Computed values

HSE run on Ta4GeS7 [Cm], close pair (remark: doubtful: it includes the strain energy of another functional's geometry) finished: defect–defect interaction energy (negative if attractive) = -1.653 eV
PBE0+SOC run on InSb [P3m1] finished: computed maximum gap around the Fermi energy = 0.614 eV, computed HOMO-LUMO energy gap ΔEHL = 0.614 eV [observed: InSb (sphalerite, F-43m): band gap 0.18 eV (at Γ)]